Calculated properties

r2SCAN on r2SCAN+rVV10 geometries predicts that a surface O atom (bonded to La, and to C of the adsorbate; 1.8 Å above the adsorbate-free surface's top heavy atom) beside intact adsorbed Mo(CO)6 on clean hexagonal La2O3(0001) (coverage 0.83 per nm²) (remark: a bond of the surface opens) has an atoms-in-molecules (AIM) charge on O in the ground state of -1.25 e.